DFT results

Ba2ZrSnO6 (P4/mmm, No. 123), +0.5% (001) biaxial strain; rigid-ion Morse (force field); total energy per atom referenced to zero strain: 0.806 meV/atom; mean biaxial stress (tension positive): 1.760 GPa
Ba2SrTi3O9 (Cmm2); MACE-MPA-0 (machine-learned potential); volume per atom: 13.0 Å^3/atom